Simulation summary

Q: What does r²SCAN+rVV10 give for a film of Pd(100) on Si(100)?
A: The shortest interatomic distance across the interface is 2.36 Å and the interface dipole potential is 0.0141 eV.

Q: What does r²SCAN+rVV10 with HSE06 band edges give for P63mc PbI2(0001) [4H polytype] on P63/mmc WSe2(0001)?
A: The ΔEv (PbI2 relative to WSe2) is -1.35 eV and the ΔEc (PbI2 relative to WSe2) is -0.563 eV.

Q: What does r²SCAN with HSE06 band edges give for Ba deposited on a-SiO2 (remark: a learned potential made the glass; doubtful)?
A: The Schottky barrier to the valence band is 6.42 eV.

Q: What does r²SCAN+rVV10 give for Re(0001) on Ga2O3(100) (β-gallia structure) (remark: this method failed a lab check: a work of adhesion's change between two substrates)?
A: The work of separation (WoS) is 1.10 J m-2, the W_adh (upper limit 2 × metal surface energy) is 1.10 J m-2 and the contact angle θ is 131 deg.

Q: What does r²SCAN+rVV10 give for a film of MgBr2(0001) on Sm2O2S(0001), lattice match 2?
A: The work of interfacial separation is 0.236 J m-2, the shortest interatomic distance across the interface is 3.10 Å and the interface dipole potential is -0.224 eV.

Task: estimate the r²SCAN+rVV10 with HSE06 band edges result for Pm-3m Ca3BiN(100) on Pca21 ZrO2(100).
Answer: ΔEv (Ca3BiN relative to ZrO2) 4.76 eV and ΔEc (Ca3BiN relative to ZrO2) -0.0332 eV

Task: estimate the r²SCAN+rVV10 result for a film of ZrSe2(0001) on Bi2Te3(0001).
Answer: work of interfacial separation 0.243 J m-2, shortest interatomic distance across the interface 3.58 Å and interface dipole potential 0.200 eV

Q: What does r²SCAN+rVV10 give for a film of Ta(110) on hexagonal BN(0001) (remark: this method failed a lab check: work of separation)?
A: The work of interfacial separation is 0.472 J m-2.

Q: What does r²SCAN+rVV10 give for a stack of two CuInP2Se6 monolayers (remark: this method failed a lab check: work of separation)?
A: The interlayer separation energy is 0.292 J m-2.

Task: estimate the r²SCAN+rVV10 with HSE06 band edges result for a NaCl(100)/InSb(110) stack.
Answer: ΔEv (NaCl relative to InSb) -3.00 eV and ΔEc (NaCl relative to InSb) 3.46 eV

Task: estimate the r2SCAN meta-GGA result for a solid solution of titanium in aluminum at a temperature of 600 K.
Answer: lattice volume expansion per solute atom 0.867 Å³

Q: What does r2SCAN meta-GGA give for Ti3TaO in Pm-3m (partner: Mg(0001), face: (1 1 1))?
A: The W_adh with Mg(0001) (DFT, r²SCAN) is 2.49 J m-2.

Task: estimate the an estimate of the branch point (r²SCAN+rVV10) result for Tl2Cd5Te3F6 in I-4m2.
Answer: charge neutrality level (CNL) measured from the top of the valence band 0.68 eV

Task: estimate the r²SCAN+rVV10 with HSE06 band edges result for a BaSnF6(10-10)/SrMoO4(001) stack.
Answer: ΔEv (BaSnF6 relative to SrMoO4) -2.55 eV and ΔEc (BaSnF6 relative to SrMoO4) 0.0165 eV

Q: What does r²SCAN+rVV10 with HSE06 band edges give for a CaF2(111)/LuNbO4(010) stack?
A: The ΔEv (CaF2 relative to LuNbO4) is -1.94 eV and the ΔEc (CaF2 relative to LuNbO4) is 2.35 eV.

Task: estimate the r²SCAN+rVV10 result for a film of AlN(0001)A on Li2O(111), lattice match 2.
Answer: work of interfacial separation 3.02 J m-2, shortest interatomic distance across the interface 1.91 Å and interface dipole potential 3.17 eV